Calculated properties

Ca₄H₅F₃ (P4̄3m) / PET-OMAD-S (machine-learned potential) / bulk modulus B: 66 GPa
Mg₂Pt₆B (Fm3̄m) / PBEsol / bulk modulus B: 209 GPa